Computed values

non-crystalline silicon-carbon-hydrogen (20 at.% Si, 70 at.% C and 10 at.% H, 2.656 g/cc) | r2SCAN+rVV10 (remark: a learned potential made the glass) | E-modulus: 280.606 GPa | mean coordination: 3.602 | average bond distance: 1.698 Å | per-atom formation energy: 0.448 eV/atom | pressure (p): 6.224 GPa
non-crystalline Si–H (58 at.% Si and 42 at.% H, 1.923 g/cc) | r2SCAN+rVV10 (remark: a learned potential made the glass) | E-modulus: 59.826 GPa | mean coordination: 3.998 | average bond distance: 2.332 Å | per-atom formation energy: 0.179 eV/atom | pressure (p): 2.591 GPa
non-crystalline B₁₅H₁₆O₈Si₆₁ (2.380 g/cc) | r2SCAN+rVV10 (remark: a learned potential made the glass) | E-modulus: 116.033 GPa | mean coordination: 4.023 | average bond distance: 2.158 Å | per-atom formation energy: -0.073 eV/atom | pressure (p): 3.546 GPa
non-crystalline Si₀.₇₃B₀.₂₇ (2.394 g/cc) | r2SCAN+rVV10 (remark: a learned potential made the glass) | E-modulus: 134.636 GPa | mean coordination: 4.363 | average bond distance: 2.177 Å | per-atom formation energy: 0.318 eV/atom | pressure (p): -0.394 GPa